According to GFN1-xTB (tight binding), zinc-blende Sn$_{0.5}$Ge$_{0.5}$ (-1.5% (001) biaxial strain) has an E$_{strained}$ − E$_{unstrained}$ of 2.791 meV per atom and a direction-averaged in-plane stress σ$_{ip}$ (positive for tension) of -1.075 GPa.